Calculated properties

compound & space group & theory & result \\
\hline
Fe2Ni9Ga & P4/mmm & r2SCAN & Fe–Ni nearest-neighbor distance 2.47 angstrom; shortest Ni–Ni bond length 2.47 angstrom; Ni–Ga nearest-neighbor distance 2.49 angstrom \\
CuGa2AsTe2 & I-4m2 & r2SCAN+rVV10 & dE_g/dP 84.2 meV/GPa; theoretical band gap volume deformation potential -5.30 eV; theoretical V(∂E_g^dir/∂V) -5.30 eV; bulk modulus (K) 62.9 GPa \\
hexagonal Li2Fe3SbO8 & P63mc & r2SCAN+U & effective mass of conduction electrons within the a–b plane 2.6 m_0 \\
orthorhombic GaPoBr & Pnnm & r2SCAN+rVV10 & ΔH_f -0.58 eV atom⁻¹ \\